With r²SCAN+rVV10 with HSE06 band edges, we obtain for a CdS (0001)B [P6_3mc]/Al2O3 (0001) [R-3c] junction, lattice match 2 a VBO (film relative to the substrate) of 0.943 eV and a CBO (film relative to the substrate) of -5.06 eV.
With r²SCAN+rVV10 with HSE06 band edges, we obtain for a Rb2TeCl6 (110) [Fm-3m]/CuInSe2 (110) [I-42d] junction a VBO (film relative to the substrate) of -2.04 eV and a CBO (film relative to the substrate) of 0.292 eV.
Calculations on a SrMg2Sb2 (0001) [P-3m1]/CuAlO2 (01-12) [R-3m] junction with r²SCAN+rVV10 with HSE06 band edges yield a VBO (film relative to the substrate) of 1.87 eV and a CBO (film relative to the substrate) of -0.329 eV.
Calculations on a KCl (100) [Fm-3m]/Ca4P2O (001) [I4/mmm] junction with r²SCAN+rVV10 with HSE06 band edges yield a VBO (film relative to the substrate) of -4.20 eV and a CBO (film relative to the substrate) of 0.358 eV.
With r²SCAN+rVV10 with HSE06 band edges, we obtain for a Sr3Ti2O7 (001) [I4/mmm]/Si (100) [Fd-3m] junction, lattice match 2 a VBO (film relative to the substrate) of -3.02 eV and a CBO (film relative to the substrate) of -0.688 eV.
With r²SCAN+rVV10 with HSE06 band edges, we obtain for a KLaO2 (0001) [R-3m]/BN (0001) [P6_3/mmc] junction a VBO (film relative to the substrate) of 3.95 eV and a CBO (film relative to the substrate) of 3.57 eV.
Calculations on a TeO3 (01-12) [R-3c]/MnF2 (100) [P4_2/mnm] junction with r²SCAN+rVV10 with HSE06 band edges yield a VBO (film relative to the substrate) of -1.03 eV and a CBO (film relative to the substrate) of -2.70 eV.
With r²SCAN+rVV10 with HSE06 band edges, we obtain for a BeS (110) [F-43m]/ZnTiO3 (01-15) [R-3] junction, lattice match 3 a VBO (film relative to the substrate) of 1.69 eV and a CBO (film relative to the substrate) of 1.01 eV.
Calculations on F-43m AlSb(100) on I-43m Ca4Al6O13(100) with r²SCAN+rVV10 with HSE06 band edges yield a VBO (film relative to the substrate) of 3.41 eV and a CBO (film relative to the substrate) of -0.636 eV.
Calculations on a ZnS (110) [F-43m]/Cu2GeS3 (010) [Cc] junction with r²SCAN+rVV10 with HSE06 band edges yield a VBO (film relative to the substrate) of -1.48 eV and a CBO (film relative to the substrate) of 0.695 eV.
With r²SCAN+rVV10 with HSE06 band edges, we obtain for a GdVO4 (110) [I4_1/amd]/SiO2 (001) [P4_12_12] junction (remark: 4f levels left out) a VBO (film relative to the substrate) of -0.189 eV and a CBO (film relative to the substrate) of -3.28 eV.
Calculations on an InSb (110) [F-43m]/GeF2 (011) [P2_12_12_1] junction with r²SCAN+rVV10 with HSE06 band edges yield a VBO (film relative to the substrate) of 2.90 eV and a CBO (film relative to the substrate) of -2.15 eV.
Calculations on a Pb2O3 (10-1) [P2_1/c]/TiNiSn (110) [F-43m] junction with r²SCAN+rVV10 with HSE06 band edges yield a VBO (film relative to the substrate) of -1.43 eV and a CBO (film relative to the substrate) of -0.0416 eV.
With r²SCAN+rVV10 with HSE06 band edges, we obtain for a NdS2 (100) [P2_1/c]/CaS (100) [Fm-3m] junction (remark: 4f levels left out) a VBO (film relative to the substrate) of 0.885 eV and a CBO (film relative to the substrate) of -1.49 eV.
With r²SCAN+rVV10 with HSE06 band edges, we obtain for F-43m ZnSe(100) on I-4 Hg2GeSe4(001) a VBO (film relative to the substrate) of 0.512 eV and a CBO (film relative to the substrate) of 1.73 eV.
Calculations on P-4m2 InGaSb2(100) [zincblende (110)] on P21/c La2SiO5(010) with r²SCAN+rVV10 with HSE06 band edges yield a VBO (film relative to the substrate) of 3.58 eV.
With r²SCAN+rVV10 with HSE06 band edges, we obtain for F-43m BP(110) on Fm-3m K2Pt(110) a VBO (film relative to the substrate) of 0.918 eV and a CBO (film relative to the substrate) of 1.04 eV.
Calculations on a BaAgP (0001) [P6_3/mmc]/GeSe (100) [Pnma] junction with r²SCAN+rVV10 with HSE06 band edges yield a VBO (film relative to the substrate) of 1.18 eV and a CBO (film relative to the substrate) of 0.587 eV.
With r²SCAN+rVV10 with HSE06 band edges, we obtain for a Ba2MgWO6 (100) [Fm-3m]/ZnSe (100) [F-43m] junction, lattice match 2 a VBO (film relative to the substrate) of -1.69 eV and a CBO (film relative to the substrate) of 0.256 eV.
With r²SCAN+rVV10 with HSE06 band edges, we obtain for a CdTe (110) [F-43m]/CuAlS2 (110) [I-42d] junction a VBO (film relative to the substrate) of 0.584 eV and a CBO (film relative to the substrate) of -1.26 eV.
With r²SCAN+rVV10 with HSE06 band edges, we obtain for a Hf2N2S (0001) [P-3m1]/InN (0001)B [P6_3mc] junction, lattice match 2 a VBO (film relative to the substrate) of 0.719 eV and a CBO (film relative to the substrate) of 1.78 eV.
Calculations on a K2PdCl4 (100) [P4/mmm]/As2Te3 (001) [C2/m] junction with r²SCAN+rVV10 with HSE06 band edges yield a VBO (film relative to the substrate) of -1.66 eV and a CBO (film relative to the substrate) of 0.719 eV.
With r²SCAN+rVV10 with HSE06 band edges, we obtain for Immm CsO(013) on Fm-3m LiCl(100), fit 2 a VBO (film relative to the substrate) of 6.02 eV and a CBO (film relative to the substrate) of 1.35 eV.
With r²SCAN+rVV10 with HSE06 band edges, we obtain for a GaN (110) [F-43m]/CdTe (110) [F-43m] junction a VBO (film relative to the substrate) of -1.07 eV and a CBO (film relative to the substrate) of 0.646 eV.